Simulation summary

Calculations on CuGaIBr3 (space group P1) with r2SCAN+rVV10 yield a mean atomic volume of 30.0 Å³/atom.
Calculations on K3WOS3Cl (space group Pca2_1) with r2SCAN+rVV10 shifted to the HSE06 gap yield a long-wavelength limit of the optical refractive index n_∞ of 1.97, a high-frequency dielectric constant of 3.90, a n at 589 nm of 2.07, a birefringence Δn at long wavelengths of 0.054, a Δn(589 nm) of 0.076 and an Abbe number of 12.
Calculations on MgZrZnAl (space group Pmmm) with r2SCAN yield an ε_2^inter(3 eV) of 13 and an ε_2^inter(5 eV) of 11.
Calculations on SrAu2Sn (space group P63/mmc) with r2SCAN yield a g(E_F) of 0.42 per eV per atom.
With r2SCAN+rVV10, we obtain for Sr2Sc2Bi2As (space group I4/mmm) a DOS at E_F with SOC of 0.74 per eV per atom.
With r2SCAN, we obtain for Sc3MnRh4 (space group P4/mmm) a mean atomic volume of 15.9 Å³/atom.
Calculations on BaNd2Mn2O7 (space group I4/mmm) with r2SCAN+U yield an optical absorption per unit volume of a small spherical particle in water between 400 and 700 nm of 9.1 μm²/μm³ and an optical absorption per unit volume of a small spherical particle in water between 700 and 1350 nm of 17 μm²/μm³.
Calculations on YSc2Zn2 (space group P4/mbm) with r2SCAN yield a hyperbolic bandwidth of 0.00 eV and an average interband dielectric loss factor ε″ over the 800–2500 nm band of 48.